Q: What does r2SCAN give for the Si_Ni defect in δ-Al3Ni2 (1/18 substitution)?
A: The lattice parameter a is 4.026 Å, the c-axis length is 4.861 Å, the mean dopant–neighbour distance over the 11 closest atoms is 2.597 Å and the relative change in mean atomic volume is 0.915 %.